A (110) film of Co4Cu (around 12 Å thick, {210} surface in the parent cubic setting, substitutional Ru on the outermost Co sites) was studied in r2SCAN, where its mean density of states in a window of roughly ±0.2 eV centred on EF equals 0.720 states/eV per atom, its spin polarisation near the Fermi level equals -60.34 % and its highest spin moment of any atom equals 2.049 μB.
The point defect O_N in rhombohedral Zr8C5N3 (space group R-3m, rhombohedral) (1/6 substitution) was studied in r2SCAN, where its substitution energy E_sub equals -1.90 eV.
Within PET-OMat-S (machine-learned potential), Cd substituting for Pd in Ag2PdSn (space group P-6m2) (1 in 9) is found to have a substitution energy E_sub of -0.64 eV.
Within PBEsol, the point defect N_O in monoclinic Rb2PuO2Cl4 (space group C2/m, monoclinic) (dopant: N, 12.5%) is found to have a unit-cell edge length a of 11.38 Å, a b-axis lattice constant of 7.410 Å, a unit cell dimension c of 5.596 Å, a mean shortest interatomic distance from the doping site of 1.711 Å and a relative change in mean atomic volume of -1.019 %.
Within PBEsol, a neutral Cr-on-W antisite in CrTiWN3 (space group P3m1) (24-atom cell) is found to have a mean density of states in a window of roughly ±0.4 eV centred on EF of 0.530 states/eV per atom, a spin polarisation near the Fermi level of 3.32 %, a total magnetization of the cell of 0.396 μB and a highest spin moment of any atom of 0.143 μB.
Within PET-OMat-S (machine-learned potential), monoclinic ScIn2Ga4AlAs8 (space group Pm, monoclinic) is found to have a S-wave velocity of the polycrystalline material of 2.315 km/s and a Debye temperature (elastic) of 260.2 K.
The point defect Mg_Al (next to 4 N) in hexagonal Al3N2As (space group P6_3mc, hexagonal) (1/24 substitution) was studied in LDA+SOC, where its mean density of states in a window of roughly ±0.4 eV centred on EF equals 0.111 states/eV per atom.
Within PBEsol+DMFT, the (110) surface of CoNi2Cu2Al5 (space group P4mm) (4.1 Å film) is found to have a largest paramagnetic-state d-shell local moment at long times of 0.536 μB, a max. instantaneous d moment of 1.441 μB and a quasi-particle mass in units of the bare band mass of 1.458.